With AFQMC on cohesion (against r2SCAN+rVV10), we obtain for Ca2H3I in P-3m1 a cohesive energy correction ΔE_coh from AFQMC of -0.19 eV/atom.
With AFQMC on cohesion (against r2SCAN), we obtain for CdAsP in I212121 a cohesive energy correction ΔE_coh from AFQMC of 0.01 eV/atom.
With AFQMC on cohesion (against r2SCAN), we obtain for B1 YN a cohesive energy correction ΔE_coh from AFQMC of 0.09 eV/atom.
With AFQMC on cohesion (against r2SCAN), we obtain for LiZn2GaSe4 in I-42m a cohesive energy correction ΔE_coh from AFQMC of 0.05 eV/atom.
With AFQMC on cohesion (against r2SCAN), we obtain for antifluorite Li2O a cohesive energy correction ΔE_coh from AFQMC of 0.04 eV/atom.
With AFQMC on cohesion (against r2SCAN), we obtain for Ag2GeTeO6 in R3 a cohesive energy correction ΔE_coh from AFQMC of -0.02 eV/atom.
Calculations on BaZnPF in P4/nmm with AFQMC on cohesion (against r2SCAN) yield a cohesive energy correction ΔE_coh from AFQMC of -0.11 eV/atom.
Calculations on NaInS2 in R-3m with AFQMC on cohesion (against r2SCAN) yield a cohesive energy correction ΔE_coh from AFQMC of 0.11 eV/atom.